DFT results

We ran r2SCAN+rVV10 on MgScAlO4 [R3m] and found that its computed band-gap energy is 5.1 eV.